We ran rev-vdW-DF2//r2SCAN+rVV10 on the removal of one surface atom as Cu(g) on initially bare Cu(111), after adsorbing 4.6 Cl per nm² (0.66 nm² cell) (remark: not checked against measurements; an upper bound) and found that its ΔE_removal at the most favorable site found, with any ligands drawn from the surface is 3.97 eV.
We ran rev-vdW-DF2//r2SCAN+rVV10 on the removal of one surface atom as SiF4(g) on partially F-substituted Si(111):Cl (one Cl per top Si atom, 5.2 Cl nm⁻² exchanged for F) (1.15 nm² surface cell) (remark: not checked against measurements; an upper bound) and found that its ΔE_removal at the most favorable site found, with any ligands drawn from the surface is 4.67 eV.
When the removal of one surface atom as GeCl(g) on Si₀.₅Ge₀.₅(100)-(2×1):Cl surface (one Cl on each dimer atom) with 1.6 O per nm² then adsorbed (1.23 nm² surface cell) is calculated with RPBE//r2SCAN+rVV10 (remark: not checked against measurements; a rebuilt layer, which a real surface needn't reach; an upper bound; one random arrangement of the alloy), the ΔE_removal at the most favorable site found, with any ligands drawn from the surface is 3.05 eV.
When the removal of one surface atom as GeO(g) on initially bare Ge(100), with buckled dimers (p(2×2)), after adsorbing 3.1 O per nm² (1.28 nm² cell) is calculated with HSE06//r2SCAN+rVV10 (remark: not checked against measurements; a rebuilt layer, which a real surface needn't reach; an upper bound), the ΔE_removal at the most favorable site found, with any ligands drawn from the surface is 2.44 eV.
When the removal of one surface atom as HfF4(g) on amorphous HfO2 with 6.7 OH per nm², after replacing 3.3 OH per nm² by F (1.20 nm² cell) is calculated with HSE06//r2SCAN+rVV10 (remark: not checked against measurements; a rebuilt layer, which a real surface needn't reach; an upper bound; one patch of a glass that a learned potential made), the ΔE_removal at the most favorable site found, with any ligands drawn from the surface is 4.41 eV.
We ran RPBE//r2SCAN+rVV10 on the removal of one surface atom as AlH3(g) on Al(110) + 13.3 H/nm² (adsorbed on the bare surface) (0.90 nm² surface cell) (remark: not checked against measurements; a rebuilt layer, which a real surface needn't reach; an upper bound) and found that its ΔE_removal at the most favorable site found, with any ligands drawn from the surface is 1.06 eV.